First-principles data

α-In2Se3-type Ga2Se3 monolayer, at -2% biaxial strain, in a form with sixfold metals and the middle anion moved along a lattice vector, on the polar form's lattice / r²SCAN+rVV10 (remark: not checked against measurements) / energy relative to the polar form: 70.15 meV per 5-atom cell
α-In2Se3-type In2S3 monolayer, at +4% biaxial strain, in a form that is polar, but stacked as AbBaC, on the polar form's lattice / r2SCAN (remark: not checked against measurements) / energy relative to the polar form: 2.88 meV per 5-atom cell
single-layer In2Se3 (α-In2Se3 prototype), at +2% biaxial strain, in a form that is polar, but stacked as AbBaC, on the polar form's lattice / r²SCAN+rVV10 (remark: not checked against measurements) / energy relative to the polar form: 4.79 meV per 5-atom cell
α-In2Se3-type Ga2S3 monolayer, at -2% biaxial strain, in a form with sixfold metals and the middle anion moved along a lattice vector, on the polar form's lattice / r2SCAN (remark: not checked against measurements) / energy relative to the polar form: 112.93 meV per 5-atom cell